O₅PaTa [C2/c] was studied in r²SCAN shifted to the HSE06 gap, where its onset of direct absorption at 1 per μm equals 4.77 eV, its computed onset above band gap equals 0.34 eV, its onset of direct absorption at 10 per μm equals 5.04 eV, its direct absorption at 589 nm equals 0.00 per μm and its efficiency of an ideal solar cell 0.5 μm thick by direct absorption equals 0.0 %. Within r²SCAN shifted to the HSE06 gap, GdLa₇O₁₂ [I2₁2₁2₁] is found to have an onset of direct absorption at 1 per μm of 5.26 eV, a computed onset above band gap of 0.26 eV, an onset of direct absorption at 10 per μm of 5.70 eV, a direct absorption at 589 nm of 0.00 per μm and an efficiency of an ideal solar cell 0.5 μm thick by direct absorption of 0.0 %. Within r²SCAN shifted to the HSE06 gap, BaCu2(PO4)2 [P-1] is found to have an onset of direct absorption at 1 per μm of 3.99 eV, a computed onset above band gap of 0.04 eV, an onset of direct absorption at 10 per μm of 4.28 eV, a direct absorption at 589 nm of 0.00 per μm and an efficiency of an ideal solar cell 0.5 μm thick by direct absorption of 0.0 %. C₁₁H₁₂ClFN₂O₂ [P1̄] was studied in r²SCAN+rVV10 shifted to the HSE06 gap, where its onset of direct absorption at 1 per μm equals 3.92 eV, its computed onset above band gap equals 0.02 eV, its onset of direct absorption at 10 per μm equals 4.08 eV, its direct absorption at 589 nm equals 0.00 per μm and its efficiency of an ideal solar cell 0.5 μm thick by direct absorption equals 0.1 %.